DFT results

* Be2Ge2AsP3 (space group C2): hybrid DFT (HSE06) heat of formation -0.32 eV/atom
* Hf20RhAg3Sn12 (space group P-31m): DFT (r2SCAN) heat of formation -0.40 eV/atom